Computed values

[TM] HfMoSe3Te in P3m1: electronic density of states near the Fermi level (within about 0.2 eV) = 0.317 states/eV per atom
[HSE06+BSE] AlN in P42/mnm, +3% uniaxial strain along [110]: index of refraction n at a wavelength of 589 nm accounting for electron-hole attraction = 2.187; vs experiment: unstrained AlN (P63mc): refractive index = 2.2
[GGA-PBEsol] Li3As in Pm-3n, in the unit cell of Li3P: lowest zone-center optical phonon frequency (negative if imaginary) = 139.0 cm^-1, signed birefringence (n_ε − n_ω) = 0.000
[r²SCAN] AgCuS in Cmcm: formation enthalpy = -0.19 eV atom⁻¹
[MACE-MPA-0 (machine-learned potential)] Ta4Pd5Pt in Cmmm: K_0 = 196 GPa
[GGA-PBEsol] Ir5Cu in P4/mmm: C33 = 443.4 GPa, C44 = 208.1 GPa, orientationally averaged unscreened plasma frequency = 7.425 eV, ω_p (basal plane) = 7.924 eV, c-axis Drude plasma frequency = 6.309 eV, directionally averaged resistivity–mean free path product = 5.455 10⁻¹⁶ Ω m²
[r²SCAN] ZrV3C4 in Pm-3m, in the unit cell of TaV3C4 (remark: without LO-TO splitting): highest Γ-point phonon frequency = 837 cm^-1
[LDA] Mg2LaZn2 in I4/mmm, -3% biaxial strain in the (110) plane: electronic density of states near the Fermi level (within about 0.2 eV) = 0.880 states/eV per atom, mean in-plane stress (negative in compression) = -2.893 GPa
[r²SCAN] GaSi3C3N in Pm: formation enthalpy = -0.46 eV atom⁻¹
[CHGNet 0.3.0 (machine-learned potential)] CrTiSi3C5 in P3m1, (0001) plane strained biaxially by +1%, remaining dimensions unchanged: lowest zone-center optical phonon frequency (negative if imaginary) = 33.09 cm^-1
[GGA-PBEsol] BaIrNiCu in R3m, -0.8% (0001) biaxial strain: lowest zone-center optical phonon frequency (negative if imaginary) = 51.40 cm^-1
[TASK] ScYN2 in Pmmn: hole effective mass (harmonic mean over directions) = 0.374 m0
[SG4] Tl2FBr in R-3m: lowest zone-center optical phonon frequency (negative if imaginary) = 32.58 cm^-1, mean clamped-ion dielectric constant = 5.482, mean long-wavelength refractive index = 2.341
[PET-MAD-S 1.6 (machine-learned potential)] Hf2LiGa in Fm-3m: average volume per atom = 17.8 Å³/atom
[HSE06] Ag2InGaTe4 in I-4, external pressure of 4 GPa: a = 6.291 angstrom, lattice constant c = 12.16 angstrom, crystallographic density D_x = 6.283 g/cc, average nearest-neighbor distance = 2.641 angstrom, shortest Ga nearest-neighbour distance = 2.586 angstrom, maximum first-shell bond length around gallium = 2.586 angstrom
[r²SCAN] Sc4PdNi2Cu in R-3m, (10-10) plane strained biaxially by +1%, remaining dimensions unchanged (remark: without LO-TO splitting): highest Γ-point phonon frequency = 254 cm^-1
[rVV10] In2SrF4 in I4/mmm (remark: without LO-TO splitting): highest Γ-point phonon frequency = 336 cm^-1
[GGA-PBEsol] ScTiAg in P4/nmm: average volume per atom = 18.6 Å³/atom
[LDA (VWN)] CdAg6Al in P-6m2: computed E_g = 0.00 eV
[r²SCAN] BeB2C2 in Pnnm: formation enthalpy = -0.04 eV atom⁻¹
[r2SCAN50] Cu6SnWSe4S4 in Imm2: computed minimum direct band gap = 4.281 eV
[HSE06] CaCuO2 in Cmmm: electronic density of states near the Fermi level (within about 0.4 eV) = 0.144 states/eV per atom
[GGA-PBEsol] Sc2N in R-3m: electronic density of states near the Fermi level (within about 0.2 eV) = 0.673 states/eV per atom, mean Fermi velocity ⟨v_F⟩ = 3.036 10⁵ m/s, arithmetic mean of the Voigt and Reuss shear moduli = 59.99 GPa, Hill Young's modulus E_H = 151.3 GPa, C11 = 251.0 GPa, C12 = 64.23 GPa
[HSE06] AlB2-type ZrB2 in P6/mmm, shear strain of +4.5% between the [11-20] and [1-100] directions: computed E_g = 0.00 eV